First-principles data

## BaScInWO6 [F-43m]
derived from HSE06, and from the Bethe-Salpeter equation (on r²SCAN's bands, from G0W0's gap), with any spin-orbit correction results
optical gap (first bright exciton, SOC-corrected): 2.17 eV

## TaPdPt2 [Pmmn]
r²SCAN results
D_calc: 18.23 g cm⁻³
energy relative to competing phases: -34 meV atom⁻¹
cohesive energy: 6.58 eV per atom
DOS at the Fermi level: 0.41 per eV per atom

## Sc3Te2Se [R-3m]
r²SCAN results
v_F (rms): 2.99 10⁵ m/s
a-axis plasma frequency: 3.04 eV
plasma frequency along the b axis: 3.04 eV
ω_p (E ∥ c): 2.43 eV

## Sc4TiO8 [Amm2]
r²SCAN results
shear elastic modulus: 57.4 GPa
Young's modulus: 153 GPa

## CaRe2O8 [P-3]
r²SCAN results
bulk modulus B_0: 21 GPa

## InNb3S6 [P-62m]
r²SCAN results
v_F (rms): 3.40 10⁵ m/s

## K4AuO [Cmcm]
optB86b-vdW results
volume per atom: 35.0 Å³/atom

## Mg3BiSb5 [I212121], temperature: 900, bands: hse06, carriers: electrons, doping: 19
AMSET without the carriers' screening of phonons (r²SCAN's bands fitted to HSE06's, with spin-orbit coupling) results
AMSET-calculated electron mobility μ_e at 900 K: 58 cm²/(V s)
AMSET electron mobility along the second-best axis at 900 K: 69 cm²/(V s)
fraction of electron scattering due to polar phonons in the pure crystal at 900 K: 80 %
Fröhlich scattering rate for electrons in the pristine material at 900 K: 70.4 per ps
electron mobility at n = 10¹⁹ cm⁻³ and 900 K (AMSET): 51 cm²/(V s)
AMSET n-type conductivity at 900 K for n = 10¹⁹ cm⁻³: 81 S/cm

## Ca3YAlGeTe2O14 [C2/m]
HSE06 results
E_f: -2.31 eV per atom

## Bi2Ti3O9 [P21/m]
r²SCANh, of the electrons alone, at long wavelengths results
optical index n: 2.488
linear birefringence: 0.072

## Li2PdSn [F-43m]
r²SCAN results
bulk modulus B_0: 72 GPa

## magnesium germanium nitride [I-42d], temperature: 300
HSE06 results
BTE-predicted c-direction phonon thermal conductivity κ_ph at 300 K in HSE06: 72.52 W/m·K

## Co4Si7P [P-43m]
r²SCAN results
magnetization M: 0.00 μB/atom

## MnBe3 [P63/mmc]
r²SCAN results
site magnetic moment (max.): 2.65 μB
J_s: 0.81 T
unsigned degree of spin polarisation at E_F: 2 %
ferromagnetic stabilization energy relative to the lowest competing magnetic order: 54 meV per magnetic atom

## Ca3Al2Ge3O12 [I41/acd]
r²SCAN, averaged at 300 K, over all directions results
avg. m_h*: 4.30 m_0

## Hf2TiPt3Zn3(130) surface [Cmcm]
r²SCAN results
E_vac − E_F: 4.21 eV

## CdSeS [P213]
r²SCAN+rVV10 results
bulk modulus B_0: 65 GPa

## Al2SiO5 [Pnma], temperature: 300
Boltzmann equation in PET-MAD, on a structure that the potential relaxed and DFT didn't results
MLIP-BTE ⟨κ_lat⟩ at 300 K: 17.14 W/m·K
lattice thermal conductivity along the most conductive direction at 300 K from the Boltzmann transport equation with a machine-learned potential: 24.68 W/m·K
lowest directional lattice thermal conductivity at 300 K from the Boltzmann transport equation with a machine-learning interatomic potential: 13.15 W/m·K
ratio of maximum to minimum directional lattice thermal conductivity at 300 K from the Boltzmann transport equation with a machine learning interatomic potential: 1.88
MLIP-BTE average κ_lat at 300 K with no isotope scattering: 17.18 W/m·K
phonon ⟨Γ/ω⟩ at 300 K (MLIP, BTE): 0.88 %
measured: thermal conductivity = 9.11 W/(m K) (sillimanite, 298 K)

## D03 Fe3Co
r²SCAN results
E_f: -0.11 eV per atom

## Cs2PdC2 [P-3m1], temperature: 600, bands: hse06, carriers: electrons, doping: 19
strained cells' levels (r²SCAN, without spin-orbit coupling) results
conduction-band deformation potential: 1.8 eV

## V2WC3(10-12) surface [P63/mmc]
r²SCAN results
specific surface energy: 3.19 J m-2

## WPt [Pmma], (111) surface
r²SCAN results
specific surface energy: 2.84 J m-2

## NaPa3O8 [Pm-3m]
HSE06 results
calculated minimum direct band gap: 4.28 eV
D_calc: 9.29 g cm⁻³
energy relative to competing phases: 15 meV atom⁻¹

## RaPo [P63/mmc]
r²SCAN results
bulk modulus B_0: 25 GPa